compound; symmetry; functional; formation energy [eV/atom]
Gd5 P12 Ru19; P-62m, hexagonal; r²SCAN; -0.92
Cu2 Er1 O4 Tb1; P-3m1, trigonal; r²SCAN; -2.62
Sc2 Si2 W1; P4/mbm, tetragonal; r²SCAN; -0.61
In3 S2 Se2; C2/m, monoclinic; r2SCAN+rVV10; -0.61
RbAu2PS4; I222; r2SCAN+rVV10; -0.51
CaTiPt2Ga2; P-3m1; r²SCAN; -0.93
Ga2 Ir1 Ti1; Cmcm, orthorhombic; r²SCAN; -0.57
Ca11 Mn2 N10; Cm, monoclinic; r²SCAN; -0.95
WRh8; I4/mmm; r²SCAN; -0.15
Hf4C2Se; R-3m; r²SCAN; -1.03
Ge3 Se4 Sn1; Pm, monoclinic; r2SCAN+rVV10; -0.27
Sr3Au8In3; C2/m; r²SCAN; -0.63
Fe5IrAl6; Cmmm; r²SCAN; -0.36
Al1 Ba2 Cu2 F11; P32, trigonal; r2SCAN+U; -3.30
Ba2PtP3; P21/c; r2SCAN+rVV10; -1.14
Li3 O10 P2 V2; P-1, triclinic; r2SCAN+U; -2.58
Ca2 O6 W1 Y1; C2/m, monoclinic; r2SCAN+U; -3.12
Br6 Ca1 Li2 Sn1; R3, rhombohedral; r2SCAN+rVV10; -1.61
As4 Fe3 O16 Zn3; P21/c, monoclinic; r2SCAN+U; -1.55
Br6 Mn1 Sr2; P21/c, monoclinic; r2SCAN+U+rVV10; -2.04
Cl5 Hg2 Pa1; I4/mmm, tetragonal; r2SCAN+rVV10; -1.55
Ag1 As4 Au3 Ba2; P-4m2, tetragonal; r²SCAN; -0.62
N6 Pu3 V2; I4/mmm, tetragonal; r²SCAN; -1.48
Ni3 Rh1 Sc2 Si4; P-4m2, tetragonal; r²SCAN; -0.88
Ce1 N6 Th5; C2/m, monoclinic; r²SCAN; -1.74
Ba1 Cu2 Sb2; I4/mmm, tetragonal; r²SCAN; -0.51
Mn1 Na1 Se3 V1; P21/m, monoclinic; r²SCAN; -1.05
Co2 S2 Sc7; Imm2, orthorhombic; r²SCAN; -0.86
Y2Ir2Ge; C2/c; r²SCAN; -0.95
Ni1 Rh9 V2; P4/mmm, tetragonal; r²SCAN; -0.27
Ba4 Fe4 O11; P1, triclinic; r2SCAN+U; -2.27
Am1 Ir1 O6 Ra2; Fm-3m, cubic; r²SCAN; -2.42